Computed values

Within PBE0, Cs$_2$KTeH in P4/mmm, tetragonal (remark: doubtful: it includes the strain energy of another functional's geometry) is found to have a mixing energy relative to K$_3$TeH and Cs$_3$TeH in the Pm-3m structure of 29.01 meV/atom.

Within PBE+D3(BJ), Cs$_5$KTe$_2$H$_2$ in I4/mmm, tetragonal (remark: doubtful: the cell and its end members may not have kept one structure) is found to have a mixing energy relative to K$_3$TeH and Cs$_3$TeH in the Pm-3m structure of 14.11 meV/atom.